At the TASK level, near-interface N_Si–H complex in SiO2/Si(001) model 2 (0.8 Å into the amorphous SiO2 from interface 1) (remark: one site in one model; one charge is only metastable; includes a wider rearrangement of the stack; its rebonding leaves an atom further out short of a bond; its depth differs with its charge; the same calculation in HSE06 missed its lab check) shows a thermodynamic transition level ε(+2/+1) relative to the Si valence band maximum of -0.17 eV, a thermodynamic transition level ε(+2/0) relative to the Si valence band maximum of -0.97 eV and a thermodynamic transition level ε(+1/0) relative to the Si valence band maximum of -1.77 eV.

At the HISS level, interstitial C near the interface of HfO2/SiO2 on Si(001) (model 2) (0.1 Å into the amorphous SiO2 from interface 3, the second interface of SiO2 with HfO2, bonded to 2 O + 1 Si at charge +2, bonded to 1 Hf + 1 O + 1 Si at charge -1) (remark: one site in one model; includes a wider rearrangement of the stack; not converged with the cell's size; the same calculation in HSE06 missed its lab check) shows a thermodynamic transition level ε(+2/0) relative to the Si valence band maximum of 0.73 eV.